Calculated properties

- Co8Ge(301) surface [I4/mmm, no. 139], slab: large: DFT (r2SCAN) adsorption energy of O by r2SCAN -0.26 eV
- La5Ge3C [P6_3/mcm, no. 193]: DFT (r2SCAN) volume 27 Å³ per atom